{"formula": "polar o-phase (Pca21) HfO2 (011) film with 8 layers of metal ions and vacuum on both sides", "case": "bulk P ∥ c, 1×2 cell, 3 × [OH⁻(ads) on the +P face, H⁺(ads) on the −P face] per 74 Å² cell", "xc": "PBEsol on r2SCAN+rVV10 geometries", "remark": "not checked against measurements; includes the effect of the field from its faces' net charge; it may have no barrier to the lower form; only metastable", "slab energy in excess of the bulk crystal and free H2O at 0 K, divided by the total area of both surfaces [J/m2]": 1.057, "E − E_ref (ref.: bulk monoclinic P21/c with isolated H2O at 0 K) [meV per cation]": 366.2}
{"formula": "adsorbed N2 on the clean p(2×2)-reconstructed Si0.5Ge0.5(100) surface with buckled dimers", "case": "coverage 0.82 × 10¹⁴ cm⁻², molecular state", "xc": "HSE06-D3//r2SCAN+rVV10", "remark": "the same calculation in r2SCAN+rVV10 missed its lab check; one random arrangement of the alloy", "adsorption energy, defined as E(adsorbate/surface) − E(surface) − E(free adsorbate) [eV]": -0.12}
{"formula": "quartz (SiO2)", "sg": "P3_221", "case": "Os_{Si} defect, charge +1, spin 1/2, about C2 symmetry, nucleus: O with 2 Si at 1.60 to 1.63 Å, 3.47 Å from the atom with the most spin, mean of 2 alike", "xc": "HSE06", "¹⁷O hyperfine coupling (Axx + Ayy + Azz)/3 [MHz]": -0.72, "A_dip(¹⁷O) (A∥ = A_iso + 2A_dip) [MHz]": -0.42, "¹⁷O quadrupolar coupling constant CQ [MHz]": -5.36, "asymmetry parameter η": 0.29, "integrated spin magnetization in the atom's Voronoi volume [electrons]": 0.001, "p contribution to the site's PAW-sphere spin magnetisation [electrons]": 0.001}
{"formula": "InGaZnO4 (amorphous, bare surface)", "case": "Mo atom (in ClMoO2; bonded to 2 O and Cl, and to O of the surface) of reacted MoO2Cl2 (split into ClMoO2 (on Ga and O) and Cl (on Zn)), θ = 0.86 nm⁻²", "xc": "r2SCAN on r2SCAN+rVV10 geometries", "remark": "one small patch, and a learned potential made the glass; other products may be lower", "net Bader charge of the molybdenum atom in the ground state [e]": 2.56}
{"formula": "benzotriazole adsorbed on bare Ru(0001)", "case": "coverage 0.99 × 10¹⁴ cm⁻², molecular state", "xc": "r2SCAN+rVV10", "substrate deformation energy E_def,sub [eV]": 0.35, "adsorbate deformation energy [eV]": 2.18, "E_int between the deformed adsorbate and surface [eV]": -5.65, "nonlocal vdW term of the adsorption energy [eV]": -1.00}
{"formula": "β-Ga2O3", "sg": "C2/m", "case": "C_{O}-C_{O}, charge -2, on the O site with 3 Ga at 1.84 to 1.94 Å, atom: Ga with 1 C at 1.96 Å and 5 O at 1.99 to 2.28 Å, 2.0 Å from the defect", "xc": "r²SCAN", "net Bader charge on Ga in the ground state [e]": 1.74, "Bader charge difference Δq of Ga (defective minus pristine crystal) [e]": -0.26}
{"formula": "gaseous SF3Cl", "case": "name: chlorotrifluorosulfur", "xc": "ωB97X-D3(BJ)", "E_ZPE [eV]": 0.281, "harmonic frequency of the softest vibrational mode [cm-1]": 187, "harmonic wavenumber of the highest-frequency mode [cm-1]": 865}
{"formula": "Si(111), with one H on each top Si atom, after adsorbing 1.7 HF per nm²", "case": "removal of one surface atom as SiF2(g), 1.15 nm² cell", "xc": "RPBE//r2SCAN+rVV10", "remark": "not checked against measurements; a rebuilt layer, which a real surface needn't reach; an upper bound", "energy cost of removal at the easiest site found, with any ligands abstracted from the surface [eV]": 1.18}